| crystal | system | theory | specific surface energy [J/m²] |
|---|---|---|---|
| cubic ScN | (100) surface plane, ScN termination above ScN | DFT (r2SCAN) | 1.36 |